First-principles data

We ran DFT-r2SCAN on calcite-type BFeO₃ and found that its shear modulus is 102 GPa and its Young's modulus is 260 GPa. Experiment gives BFeO3 (R-3c) a shear modulus of 115.1 GPa (trigonal, 298 K, Hill average of single-crystal stiffnesses, Brillouin scattering). When NiAs-type IrSn (P63/mmc) is calculated with DFT-r2SCAN, the shear modulus is 63 GPa and the Young's modulus is 169 GPa. When AsHgInSe (P4̄m2, #115) is calculated with r2SCAN+rVV10, the shear modulus is 18 GPa and the Young's modulus is 48 GPa. When AsK₃Se₃ (P2₁3, #198) is calculated with r2SCAN+rVV10, the shear modulus is 8.9 GPa and the Young's modulus is 23 GPa. When ordered Mg₀.₂₅Cd₀.₇₅Te (Amm2, #38) is calculated with r2SCAN+rVV10, the shear modulus is 13 GPa and the Young's modulus is 36 GPa. When K₂LiSb (Cmcm, #63) is calculated with r2SCAN+rVV10, the shear modulus is 9 GPa and the Young's modulus is 24 GPa. When Sc4HfN4 (R-3m) is calculated with DFT-r2SCAN, the shear modulus is 96 GPa and the Young's modulus is 240 GPa. When O₅Sb₂ (C2/c, #15) is calculated with r2SCAN+rVV10, the shear modulus is 91 GPa and the Young's modulus is 229 GPa. We ran r2SCAN+rVV10 on Ag2HgSnTe3S (Cm) and found that its shear modulus is 13 GPa and its Young's modulus is 34 GPa. We ran DFT-r2SCAN on Hf4Ni3As8 (P-4m2) and found that its shear modulus is 63 GPa and its Young's modulus is 165 GPa. When β-Mg₂O₇P₂ is calculated with DFT-r2SCAN, the shear modulus is 70 GPa and the Young's modulus is 179 GPa. When B₂Fe₅Si (I4/mcm, #140) is calculated with DFT-r2SCAN, the shear modulus is 127 GPa and the Young's modulus is 316 GPa.